Calculated properties

| compound | space group | case | functional | remark | result |
|---|---|---|---|---|---|
| TaSn3S8 | P2/m | neutral Cu interstitial, 24-atom cell, from the pure elements | r2SCAN+rVV10 | doubtful: it includes the strain energy of another functional's geometry | energy of formation -0.2 eV |
| barium pyrovanadate | P-1 | titanium atom occupying a vanadium lattice site (Ti_V) (5-fold site), 1/8 substitution | HSE06 | - | calculated largest eigenvalue gap in the neighborhood of the Fermi level 2.348 eV; calculated highest occupied to lowest unoccupied eigenvalue gap 2.348 eV; total spin magnetic moment of the cell 1 Bohr magnetons; maximum local spin moment 0.765 Bohr magnetons |
| Nb2Zr2C3(001) surface | C2/m | film thickness 5.3 Å | MS-PBEl | doubtful: it includes the strain energy of another functional's geometry | surface formation energy 2.3 J m-2 |
| Pt4Rh(10-11) surface | R-3m | film thickness 9.5 Å | r2SCAN+SOC | - | work function Φ 5.5 eV |